When CrSbF₆ in R-3 is calculated with TM, the electron effective mass is 1.10 m_e.
We ran r²SCAN on ZnScGaSeS2Te in P1 and found that its electron effective mass is 0.91 m_e.
We ran PBEsol on Cs₂HgSnS₄ in C2 and found that its electron effective mass is 0.37 m_e.
When Ca₃Ga₂As₄ in C2/c is calculated with r²SCAN, the electron effective mass is 0.36 m_e.
When H₂BiSbS₄ in Cm is calculated with vdW-DF3-opt1, the electron effective mass is 0.42 m_e.
We ran vdW-DF3-opt1 on Rb₂TeBr₃Cl₃ in Cm (remark: doubtful) and found that its electron effective mass is 0.43 m_e.
When GaB4As2P2Sb in P1 is calculated with LDA (remark: doubtful), the electron effective mass is 0.30 m_e.
We ran HISS on Cd₅MgS₄Te₂ in P3m1 and found that its electron effective mass is 0.19 m_e.
When BeHgS2 in Pmc21 is calculated with SCAN+rVV10, the electron effective mass is 0.21 m_e.
When Cs₂Li₂SeTe in P4mm is calculated with MVS (remark: doubtful), the electron effective mass is 0.59 m_e.
We ran PBEsol on LiZrRhGe in F-43m (remark: doubtful) and found that its electron effective mass is 5.28 m_e.
When KCaIrH₆ in F-43m is calculated with r²SCAN, the electron effective mass is 0.59 m_e.
When NaNbTe₂ in P-6m2 is calculated with SCAN, the electron effective mass is 0.49 m_e.
When Zn₂BiSbO₆ in R-3 is calculated with r2SCAN+D3(BJ), the electron effective mass is 0.35 m_e.
When NaCaP in F-43m is calculated with HSE06, the electron effective mass is 0.59 m_e.
We ran WC on HgAs₂S₄ in C2/m and found that its electron effective mass is 0.42 m_e.
When SrTaNO₂ in Ima2 is calculated with LDA, the electron effective mass is 0.46 m_e.
We ran optB88-vdW on ZnCdBr4 in P2221 and found that its electron effective mass is 0.34 m_e.
When Cd₆SeS₃Te₂ in C2 is calculated with r²SCAN, the electron effective mass is 0.11 m_e.
When ilmenite-type calcium metaplumbate is calculated with PBEsol, the electron effective mass is 0.35 m_e.
We ran LDA on In5AlP6 in P3m1 and found that its electron effective mass is 0.08 m_e.
We ran r2SCAN+D3(BJ) on ordered KSe₀.₇₅S₀.₂₅ in P3m1 and found that its electron effective mass is 0.56 m_e.
We ran PBEsol on CdIn₂SiP₄ in I-42m and found that its electron effective mass is 0.11 m_e.
When Au₃NbSe₂Te₂ in Cmm2 is calculated with LDA, the electron effective mass is 0.29 m_e.
We ran rSCAN on BaSrZr2O6 in Imm2 and found that its electron effective mass is 0.67 m_e.
When ZnCN₂ (zinc cyanamide) in R-3m is calculated with PBEsol, the electron effective mass is 0.69 m_e.
We ran rMGGAC on Ga₂Se₅ in C2/m and found that its electron effective mass is 0.31 m_e.
When Cs3KTe2 in P-4m2 is calculated with PBEsol, the electron effective mass is 0.32 m_e.
We ran HSE06 on BiSbS₂O₂ in Cmcm and found that its electron effective mass is 0.36 m_e.
When TiIrCdAl in F-43m is calculated with PBEsol, the electron effective mass is 1.61 m_e.
When Cs₂SnTeO₆ in R3 is calculated with PBEsol, the electron effective mass is 0.47 m_e.
When CaZn2SO6 in R-3 is calculated with r2SCAN+D3(BJ), the electron effective mass is 0.40 m_e.